Calculated properties

trigonal Co2AlSi2 (0001) with a hexagonal Zr (0001) overlayer was studied in r²SCAN+rVV10, where its work of separation equals 4.14 J m-2, its shortest film–substrate distance equals 2.63 Å and its work function of the film minus that of the substrate equals -0.719 eV.
Within r²SCAN+rVV10 with HSE06 band edges, rhombohedral B (01-12) with a cubic NdZn (110) overlayer (remark: this method failed a lab check: a barrier's change between two metals on one substrate; 4f levels left out) is found to have an n-type Schottky barrier height of 1.31 eV and a p-type Schottky barrier height of 0.743 eV.
the rhombohedral GeTe (11-20)/cubic PbSe (110) heterojunction was studied in r²SCAN+rVV10 with HSE06 band edges, where its barrier height for holes going from the film to the substrate equals 0.527 eV and its barrier height for electrons going from the substrate to the film equals 0.921 eV.
Within r²SCAN+rVV10 with HSE06 band edges, the cubic CdTe (110)/cubic GaAs (110) heterojunction is found to have a barrier height for holes going from the film to the substrate of -0.452 eV and a barrier height for electrons going from the substrate to the film of -0.466 eV. Measurements on the interface of GaAs with CdTe find a valence band offset of 0.21 eV (in size, (110) face, crystalline CdTe on cleaved GaAs(110), photoemission) and a conduction band offset of 0.03 eV (in size, (001) face, average, CdTe(001) on GaAs(001), photoemission).
8H-ZnS (P63mc) was studied in HSE06 with spin-orbit coupling where it matters, at 300 K, where its HSE06 density-of-states hole mass mdh equals 1.29 m0.
P4/mcc TaTe4(100) on R-3m SrZrN2(10-14) was studied in r²SCAN+rVV10, where its shortest film–substrate distance equals 3.29 Å and its interfacial dipole energy equals 1.62 eV.
Within r²SCAN+rVV10 with HSE06 band edges, orthorhombic KCuO2 (010) with a cubic Ag (110) overlayer (remark: this method failed a lab check: a barrier's change between two metals on one substrate) is found to have an n-type Schottky barrier height of 0.661 eV and a p-type Schottky barrier height of 2.28 eV.
rhombohedral AlF3 (10-14) with a cubic GeTe (110) overlayer was studied in r²SCAN+rVV10, where its work of separation equals 0.320 J m-2, its shortest film–substrate distance equals 2.57 Å and its interfacial dipole energy equals -1.66 eV.
monolayer ZrS3 on Fe(110) was studied in r²SCAN+rVV10 with HSE06 band edges (remark: the sheet didn't stay whole; this method failed a lab check: a barrier's change between two contacts, against spectra), where its n-type Schottky barrier height equals 0.143 eV and its p-type Schottky barrier height equals 1.88 eV.
Within a dielectric-dependent hybrid+SOC, the interface of β-Al0.25In0.25Ga1.5O3 with β-(AlxGa1−x)2O3 (x = 0.25) grown on β-Ga2O3(001) (remark: this method failed a lab check: barrier for holes) is found to have a barrier height for holes going from the first layer to the second layer of 0.00797 eV.
P-62m SrP(10-10) on I4/mmm Bi2O2Se(103) was studied in r²SCAN+rVV10 with HSE06 band edges, where its barrier height for holes going from the film to the substrate equals 1.05 eV and its barrier height for electrons going from the substrate to the film equals 1.24 eV.
Within r²SCAN+rVV10 with HSE06 band edges, the orthorhombic CaPtO3 (110)/cubic CaF2 (110) heterojunction is found to have a barrier height for holes going from the film to the substrate of 3.52 eV and a barrier height for electrons going from the substrate to the film of -2.86 eV.